DFT results

Formula & Space group & System & Functional & Remark & Result \\
\hline
TaNbN2 & P-6m2 & +4.5% uniaxial strain along [11-20] & PET-OMat-S (machine-learned potential) & - & strain energy 34.02 meV atom⁻¹; uniaxial stress (+ tensile, − compressive) 21.48 GPa \\
ordered In0.25Ga0.75As0.5Sb0.5 & P3m1, trigonal & - & PET-MAD-S 1.6 (machine-learned potential) & without LO-TO splitting & ω_max(Γ) 252 1/cm \\
TaMo & R-3m, rhombohedral & under biaxial strain of +3% in the (0001) plane & PBEsol & - & density of states within about 0.2 eV of the Fermi energy 0.790 states/eV per atom; average in-plane stress (σ_xx + σ_yy)/2 (tensile > 0) 9.914 GPa \\
Tl2CoGe2O6 & C222_1, orthorhombic & - & PBE+U & - & a-axis lattice constant 6.685 Å; lattice constant b 10.08 Å; unit-cell edge length c 11.09 Å \\